First-principles data

DFT-HSE06 gives intermetallic VPt [Cmmm, #65] (remark: without LO-TO splitting) a highest-frequency Γ mode without LO–TO splitting of 322 cm⁻¹.
DFT-PBEsol predicts that GaSbTeZn [R3m, #160] has an average electron effective mass of 0.04 m_e.
DFT-PBEsol gives intermetallic Ti2Sn [I4/mmm, #139] a theoretical band-gap energy of 0.0 eV.
GW (G0W0@r2SCAN) gives ZnAlAsSe [R3m] (-1.5% biaxial strain in the (0001) plane) a theoretical min. direct gap of 2.723 eV.
DD-RSH-CAM gives aluminum orthotantalate [P2/c, #13] a theoretical band-gap energy of 6.5 eV.
r2SCAN-L gives intermetallic IrCu2Ga [P4/mmm, #123] a DOS near E_F (about ±0.2 eV) of 0.276 states/eV per atom and a ⟨v_F⟩ of 6.357 10⁵ m/s.
DFT-PBEsol predicts that intermetallic Hf2Sn [I4/mcm, #140] has a stiffness matrix element C33 of 239.4 GPa, a stiffness matrix element C44 of 75.86 GPa, a VRH Poisson's ratio of 0.273, a longitudinal acoustic velocity (polycrystalline average) of 4.155 km s⁻¹, an isotropic aggregate V_S of 2.321 km s⁻¹ and a θ_D^el of 276.3 K.
DFT-PBEsol predicts that Sr2CdO3 (strontium cadmium oxide) [Immm, #71] (remark: without LO-TO splitting) has a highest-frequency Γ mode without LO–TO splitting of 398 cm⁻¹.
GFN1-xTB (tight binding) predicts that AlB3N4 [P-43m, #215] (-1.5% uniaxial strain along [111]) has a volume of 7 A^3/atom.
optB88-vdW gives Be2Se3TeZn2 [Pm, #6] (+2% biaxial strain in the (100) plane) an E_strained − E_unstrained of 7.020 meV/atom and a mean biaxial stress (tension positive) of 2.528 GPa.
HSEsol gives Mg2MnHf3Ir6 [Immm] a magnetic moment of 0.4 μ_B/atom.
DFT-r2SCAN predicts that Na2SrPbCl6 (sodium strontium lead chloride) [R3, #146] (+1.12% shear strain between [11-20] and [1-100]) has an average nearest-neighbor distance of 2.785 Å, a minimum distance from Sr to its nearest neighbors of 2.887 Å and a maximum first-shell Sr–neighbour separation r_max of 2.930 Å.
DFT-HSE06 gives NbIr7 [Fm-3m] (remark: doubtful: it includes the strain energy of another functional's geometry) a formation energy per atom of -0.3 eV atom⁻¹.
DFT-PBEsol gives AsIn3P2 [Imm2, #44] a modulus of rigidity (Hill average) of 30.34 GPa, a Young's modulus E in the Hill approximation of 78.48 GPa, a VRH Poisson's ratio of 0.293, a calculated Vickers hardness (empirical relation) of 4.582 GPa and a longitudinal acoustic velocity (polycrystalline average) of 4.520 km s⁻¹.
r2SCAN+D3(BJ) gives HfSn3S3Se5 [P3m1] (+1.5% uniaxial strain along [11-20]) a theoretical min. direct gap of 1.191 eV.
DFT-r2SCAN gives β-dialuminium titanium pentaoxide [Cmcm, #63] (+1.5% biaxial strain in the (100) plane, other dimensions held) a static ε_r of 18.